compound, symmetry, case, method, remark, ionization potential [eV]
W2SeTe3, Cm, "sheet, 2 layers", HSEsol, doubtful, 4.75
YTaN2O, Pnma, "(100) surface, 11.4 Å film", r2SCAN+D3(BJ)-ATM, -, 5.65
ScSb₅Se₆Te₃, -, 2D sheet, SCAN+rVV10, doubtful, 4.93
Bi₂Sb₄SeTe₈, Cm, "2D sheet, 1-layer", HSE06+D3, doubtful, 5.32
ordered Mg₀.₅Cd₀.₅S₀.₇₅Te₀.₂₅, P3m1, "(112̄0) face, slab thickness = 8.4 Å", sX-LDA, -, 6.04
KCaBrI₂, P2₁/m, "(010) face, slab thickness = 9.2 Å", HISS+SOC, -, 6.90
platinum disulphide, P6₃mc, "2D sheet, 2-layer-thick film", rev-vdW-DF2, doubtful, 6.06
ordered Cd₀.₄Hg₀.₆Te, Imm2, "(100) face, slab thickness = 6.9 Å", r2SCAN, -, 5.23
RbCuO₂, Cmcm, "(100) face, slab thickness = 7.3 Å", HISS, -, 5.55
Ra₂Sn, Fm3̄m, "(111) face, slab thickness = 19.6 Å", HSE06, -, 2.16
HgZn2SSe2, Imm2, "(010) surface, 4.0 Å film", HISS, -, 6.21
HfPo, P6₃/mmc, "(101̄0) face, slab thickness = 6.4 Å", r2SCAN, -, 3.75
ordered Sn₀.₅Ge₀.₅Bi₂Te₄, -, 2D sheet, TASK, -, 5.01
Rb₂AgNbS₄, -, "thin (010)-oriented layer, t ≈ 14 Å, outermost S atoms replaced with Se", PBEsol, -, 4.84
ordered Mg₀.₄Cd₀.₆S, I4̄m2, "(100) face, slab thickness = 4.1 Å", SOGGA, -, 6.10
ordered Ga₀.₄Al₀.₆As₀.₆Sb₀.₄, Imm2, "(100) face, slab thickness = 8.3 Å", r2SCAN, -, 5.00
ordered Ca₂NBr₀.₅I₀.₅, R3̄m, "(112̄0) face, slab thickness = 5.6 Å", PBEsol, -, 3.07
dithallium carbonate, C2/m, "(001) face, slab thickness = 12.8 Å", HSE06, -, 6.42
BeZnTe₂, Cm, "(010) face, slab thickness = 8.2 Å", PBEsol+D3(BJ), -, 5.32
Tl₂ZrBr₆, -, "thin (001)-oriented layer, around 12 Å in thickness, indices relative to the ordered structure's axes, outermost Br exchanged for Cl", LDA, -, 6.56
rubidium bisulfide, Cmcm, "(100) face, slab thickness = 9.8 Å", BLYP, -, 4.20
Li2TlAsS4, I-42m, "(100) surface, 16.5 Å film", HSE06, -, 6.48
Cd5S2Se3, I-4m2, "(100) surface, 6.3 Å film", r2SCAN+D3(BJ), -, 5.87
BaMnP₂Se₈, P3̄, "(101̄0) face, slab thickness = 10.5 Å", HSE06, -, 6.16